Calculated properties

formula	case	theory	remark	result
β-Ga2O3 (C2/m) containing Al_Ga defects at 6.3×10²⁰ cm⁻³ (1.67% of all Ga sites)	periodic array of neutral dopants, site beside 6 O, at the undoped r2SCAN lattice, site symmetry m, no spin-orbit coupling	TASK on r2SCAN geometries	not checked against measurements; another form is close in energy, and other methods may prefer it	impurity potential seen by electrons 0.92 eV from EC at a crystal momentum transfer of 0.56 Å⁻¹ (rms matrix element × V_cell) 37 eV Å³
P-4m2 Si3Ge with 2.5×10²⁰ Bi atoms/cm³ occupying 0.694% of the Si positions	ordered alloy, periodic array of neutral dopants, site beside 2 Si and 2 Ge, at the undoped r2SCAN lattice, site symmetry mm2, no spin-orbit coupling	r²SCAN	not checked against measurements; another form is close in energy, and other methods may prefer it	impurity potential seen by electrons 0.18 eV from EC at a crystal momentum transfer of 0.38 Å⁻¹ (rms matrix element × V_cell) 80 eV Å³
β-Ga2O3 (C2/m) containing Ge_Ga defects at 9.5×10²⁰ cm⁻³ (2.5% of all Ga sites)	periodic array of neutral dopants, site beside 4 O, at the undoped r2SCAN lattice, site symmetry m, no spin-orbit coupling	LAK on r2SCAN geometries	not checked against measurements; another form is close in energy, and other methods may prefer it	impurity potential seen by electrons 1.19 eV from EC at a crystal momentum transfer of 0.67 Å⁻¹ (rms matrix element × V_cell) 80 eV Å³
monoclinic β polymorph of Ga2O3 (C2/m) with O-site Se doping (site fraction 2.78%, dopant density 1.6×10²¹/cm³)	periodic array of neutral dopants, site beside 3 Ga (1 of them tetrahedral), at the undoped r2SCAN lattice, no spin-orbit coupling	LAK on r2SCAN geometries	not checked against measurements	impurity potential seen by electrons 1.21 eV from EC at a crystal momentum transfer of 0.67 Å⁻¹ (rms matrix element × V_cell) 20 eV Å³
heavily doped GaAs (F-43m) with 3.12% substitution of As by N ([N] = 6.9×10²⁰ cm⁻³)	periodic array of neutral dopants, at the undoped r2SCAN lattice, no spin-orbit coupling	r²SCAN	not checked against measurements	impurity potential seen by electrons 0.42 eV from EC at a crystal momentum transfer of 0.96 Å⁻¹ (rms matrix element × V_cell) 280 eV Å³
heavily doped InP (F-43m) with 3.12% substitution of P by Se ([Se] = 6.1×10²⁰ cm⁻³)	periodic array of neutral dopants, at the undoped r2SCAN+rVV10 lattice, no spin-orbit coupling	LAK on r2SCAN geometries	not checked against measurements	impurity potential seen by electrons 0.90 eV from EC at a crystal momentum transfer of 0.93 Å⁻¹ (rms matrix element × V_cell) 64 eV Å³
heavily doped SiGe (F-43m) with 1.56% substitution of Si by Sn ([Sn] = 3.7×10²⁰ cm⁻³)	ordered alloy, periodic array of neutral dopants, at the undoped r2SCAN lattice, no spin-orbit coupling	HSE06 on r2SCAN geometries	not checked against measurements	impurity potential seen by electrons 0.04 eV from EC at a crystal momentum transfer of 0.57 Å⁻¹ (rms matrix element × V_cell) 18 eV Å³
ZnO (P63mc) with F on 2.78% of the O sites (1.2×10²¹ cm⁻³)	periodic array of neutral dopants, at the undoped r2SCAN lattice, no spin-orbit coupling	LAK on r2SCAN geometries	not checked against measurements	impurity potential seen by electrons 1.05 eV from EC at a crystal momentum transfer of 0.60 Å⁻¹ (rms matrix element × V_cell) 37 eV Å³
β-Ga2O3 (C2/m) containing Mo_Ga defects at 9.5×10²⁰ cm⁻³ (2.5% of all Ga sites)	periodic array of neutral dopants, site beside 6 O, at the undoped r2SCAN lattice, no spin-orbit coupling	TASK on r2SCAN geometries	not checked against measurements	impurity potential seen by electrons 1.19 eV from EC at a crystal momentum transfer of 0.67 Å⁻¹ (rms matrix element × V_cell) 35 eV Å³
3C-SiC (space group F-43m) doped with 1.8×10²¹ cm⁻³ Bi occupying 3.7% of the C sites	periodic array of neutral dopants, at the undoped r2SCAN lattice, no spin-orbit coupling	HSE06 on r2SCAN geometries	not checked against measurements	impurity potential seen by electrons 0.89 eV from EC at a crystal momentum transfer of 0.96 Å⁻¹ (rms matrix element × V_cell) 150 eV Å³
ZnO (P63mc) with Hf on 2.78% of the Zn sites (1.2×10²¹ cm⁻³)	periodic array of neutral dopants, at the undoped r2SCAN lattice, no spin-orbit coupling	LAK on r2SCAN geometries	not checked against measurements	impurity potential seen by electrons 1.05 eV from EC at a crystal momentum transfer of 0.60 Å⁻¹ (rms matrix element × V_cell) 24 eV Å³
P-substituted Si3Ge (P-4m2 host, 1.56% P occupancy of the Ge sites, 1.9×10²⁰ dopants per cm³)	ordered alloy, periodic array of neutral dopants, at the undoped r2SCAN lattice, no spin-orbit coupling	TASK on r2SCAN geometries	not checked against measurements	impurity potential seen by electrons 0.20 eV from EC at a crystal momentum transfer of 0.40 Å⁻¹ (rms matrix element × V_cell) 45 eV Å³
F-43m InP with [S_P] = 1.2×10²¹ cm⁻³ (6.25% of P sites)	periodic array of neutral dopants, at the undoped r2SCAN+rVV10 lattice, no spin-orbit coupling	r²SCAN	not checked against measurements	impurity potential seen by electrons 0.81 eV from EC at a crystal momentum transfer of 1.07 Å⁻¹ (rms matrix element × V_cell) 55 eV Å³
c-Si (Fd-3m) at a substitutional Sb doping level of 3.9×10²⁰ cm⁻³ (atomic fraction 0.781%)	periodic array of neutral dopants, at the undoped r2SCAN lattice, no spin-orbit coupling	TASK on r2SCAN geometries	not checked against measurements	impurity potential seen by electrons 0.04 eV from EC at a crystal momentum transfer of 0.58 Å⁻¹ (rms matrix element × V_cell) 16 eV Å³
c-Si (Fd-3m) at a substitutional Sb doping level of 9.2×10²⁰ cm⁻³ (atomic fraction 1.85%)	periodic array of neutral dopants, at the undoped r2SCAN lattice, no spin-orbit coupling	HSE06 on r2SCAN geometries	not checked against measurements	impurity potential seen by electrons 0.14 eV from EC at a crystal momentum transfer of 1.09 Å⁻¹ (rms matrix element × V_cell) 27 eV Å³
SnO2 (P42/mnm) with Ta on 3.12% of the Sn sites (8.6×10²⁰ cm⁻³)	periodic array of neutral dopants, at the undoped r2SCAN lattice, no spin-orbit coupling	r²SCAN	not checked against measurements	impurity potential seen by electrons 1.28 eV from EC at a crystal momentum transfer of 0.66 Å⁻¹ (rms matrix element × V_cell) 4 eV Å³
monoclinic β polymorph of Ga2O3 (C2/m) with Ga-site B doping (site fraction 8.33%, dopant density 3.2×10²¹/cm³)	periodic array of neutral dopants, site beside 4 O, at the undoped r2SCAN lattice, no spin-orbit coupling	TASK on r2SCAN geometries	not checked against measurements	impurity potential seen by electrons 1.74 eV from EC at a crystal momentum transfer of 0.87 Å⁻¹ (rms matrix element × V_cell) 61 eV Å³
R3m InGaZnO4 with 25% of the In atoms replaced by W (3.1×10²¹ cm⁻³)	crystal with Ga and Zn in separate layers, periodic array of neutral dopants, at the undoped r2SCAN lattice, no spin-orbit coupling	LAK on r2SCAN geometries	not checked against measurements; dopant states pin the Fermi level, so the carrier count is an estimate	impurity potential seen by electrons 2.69 eV from EC at a crystal momentum transfer of 1.12 Å⁻¹ (rms matrix element × V_cell) 17 eV Å³
c-Ge (Fd-3m) at a substitutional Bi doping level of 2.0×10²⁰ cm⁻³ (atomic fraction 0.463%)	periodic array of neutral dopants, at the undoped r2SCAN lattice, no spin-orbit coupling, conduction band edge taken at L	r²SCAN	not checked against measurements	impurity potential seen by electrons 0.03 eV from EC at a crystal momentum transfer of 1.11 Å⁻¹ (rms matrix element × V_cell) 83 eV Å³
P63mc ZnO containing 2.6×10²¹ cm⁻³ of Se_O substitutional defects (6.25% of O sites)	periodic array of neutral dopants, at the undoped r2SCAN lattice, no spin-orbit coupling	HSE06 on r2SCAN geometries	not checked against measurements	impurity potential seen by electrons 1.05 eV from EC at a crystal momentum transfer of 0.60 Å⁻¹ (rms matrix element × V_cell) 52 eV Å³
Ga-site-doped InGaZnO4 (R3m, Al/(Al + Ga) = 6.25 at.%, N_Al = 7.7×10²⁰ cm⁻³)	crystal with Ga and Zn in separate layers, periodic array of neutral dopants, at the undoped r2SCAN lattice, no spin-orbit coupling	TASK on r2SCAN geometries	not checked against measurements	impurity potential seen by electrons 1.09 eV from EC at a crystal momentum transfer of 0.60 Å⁻¹ (rms matrix element × V_cell) 41 eV Å³
4H-SiC (P63mc) doped with 7.6×10²⁰ cm⁻³ P (1.56% of the C sublattice)	periodic array of neutral dopants, site beside 4 Si (hexagonal), at the undoped r2SCAN lattice, site symmetry 3m, no spin-orbit coupling	LAK on r2SCAN geometries	not checked against measurements; another form is close in energy, and other methods may prefer it	impurity potential seen by electrons 0.00 eV from EC at a crystal momentum transfer of 1.18 Å⁻¹ (rms matrix element × V_cell) 96 eV Å³
heavily doped SiGe (F-43m) with 0.926% substitution of Ge by Bi ([Bi] = 2.2×10²⁰ cm⁻³)	ordered alloy, periodic array of neutral dopants, at the undoped r2SCAN lattice, no spin-orbit coupling	LAK on r2SCAN geometries	not checked against measurements	impurity potential seen by electrons 0.00 eV from EC at a crystal momentum transfer of 0.38 Å⁻¹ (rms matrix element × V_cell) 110 eV Å³
c-Si (Fd-3m) at a substitutional Pb doping level of 7.7×10²⁰ cm⁻³ (atomic fraction 1.56%)	periodic array of neutral dopants, at the undoped r2SCAN lattice, no spin-orbit coupling	LAK on r2SCAN geometries	not checked against measurements	impurity potential seen by electrons 0.04 eV from EC at a crystal momentum transfer of 0.58 Å⁻¹ (rms matrix element × V_cell) 30 eV Å³
ZnO (P63mc) with H on 2.78% of the O sites (1.2×10²¹ cm⁻³)	periodic array of neutral dopants, at the undoped r2SCAN lattice, site symmetry 3m, no spin-orbit coupling	LAK on r2SCAN geometries	not checked against measurements; another form is close in energy, and other methods may prefer it	impurity potential seen by electrons 1.05 eV from EC at a crystal momentum transfer of 0.60 Å⁻¹ (rms matrix element × V_cell) 150 eV Å³
β-Ga2O3 (C2/m) with Ce on 8.33% of the Ga sites (3.2×10²¹ cm⁻³)	periodic array of neutral dopants, site beside 6 O, at the undoped r2SCAN lattice, no spin-orbit coupling	LAK on r2SCAN geometries	not checked against measurements; dopant states pin the Fermi level, so the carrier count is an estimate	impurity potential seen by electrons 1.74 eV from EC at a crystal momentum transfer of 0.87 Å⁻¹ (rms matrix element × V_cell) 29 eV Å³
P63mc ZnO containing 2.6×10²¹ cm⁻³ of I_O substitutional defects (6.25% of O sites)	periodic array of neutral dopants, at the undoped r2SCAN lattice, no spin-orbit coupling	LAK on r2SCAN geometries	not checked against measurements	impurity potential seen by electrons 1.05 eV from EC at a crystal momentum transfer of 0.60 Å⁻¹ (rms matrix element × V_cell) 110 eV Å³
Si-substituted SnO2 (P42/mnm, Sn-site dopant fraction x = 4.17%, N_Si = 1.1×10²¹ cm⁻³)	periodic array of neutral dopants, at the undoped r2SCAN lattice, no spin-orbit coupling	HSE06 on r2SCAN geometries	not checked against measurements	impurity potential seen by electrons 1.50 eV from EC at a crystal momentum transfer of 0.65 Å⁻¹ (rms matrix element × V_cell) 55 eV Å³
In-site-doped InGaZnO4 (R3m, Si/(Si + In) = 4 at.%, N_Si = 4.9×10²⁰ cm⁻³)	crystal with Ga and Zn in separate layers, periodic array of neutral dopants, at the undoped r2SCAN lattice, no spin-orbit coupling	LAK on r2SCAN geometries	not checked against measurements	impurity potential seen by electrons 0.80 eV from EC at a crystal momentum transfer of 0.50 Å⁻¹ (rms matrix element × V_cell) 29 eV Å³
R3m InGaZnO4 with 25% of the In atoms replaced by Y (3.1×10²¹ cm⁻³)	crystal with Ga and Zn in separate layers, periodic array of neutral dopants, at the undoped r2SCAN lattice, no spin-orbit coupling	TASK on r2SCAN geometries	not checked against measurements	impurity potential seen by electrons 2.69 eV from EC at a crystal momentum transfer of 1.12 Å⁻¹ (rms matrix element × V_cell) 24 eV Å³
monoclinic β polymorph of Ga2O3 (C2/m) with O-site H doping (site fraction 2.78%, dopant density 1.6×10²¹/cm³)	periodic array of neutral dopants, site beside 3 Ga (1 of them tetrahedral), at the undoped r2SCAN lattice, site symmetry m, no spin-orbit coupling	TASK on r2SCAN geometries	not checked against measurements; another form is close in energy, and other methods may prefer it	impurity potential seen by electrons 1.21 eV from EC at a crystal momentum transfer of 0.67 Å⁻¹ (rms matrix element × V_cell) 170 eV Å³
R3m InGaZnO4 with 25% of the Ga atoms replaced by Ti (3.1×10²¹ cm⁻³)	crystal with Ga and Zn in separate layers, periodic array of neutral dopants, at the undoped r2SCAN lattice, no spin-orbit coupling	r²SCAN	not checked against measurements; dopant states pin the Fermi level, so the carrier count is an estimate	impurity potential seen by electrons 2.69 eV from EC at a crystal momentum transfer of 1.12 Å⁻¹ (rms matrix element × V_cell) 40 eV Å³